Calculated properties

- three-step thermal ALD of Ru on the Ru(0001) surface with sequential RuH<sub>2</sub>(PF<sub>3</sub>)<sub>4</sub>, O<sub>3</sub> and H<sub>2</sub> exposures, doses: 10 Pa for 2 s then 100 Pa for 10 s then 100 Pa for 10 s, with 5 s purges: a mean-field microkinetic model on r2SCAN+rVV10//rev-vdW-DF2 (worse than guessing on published processes) (remark: this model missed its lab check; unlimited, CVD-like growth from an endless supply of gas; the precursor alone deposits more if its residues can form a compound) net growth per cycle (GPC) of Ru at 400 °C 0.83 atoms/nm²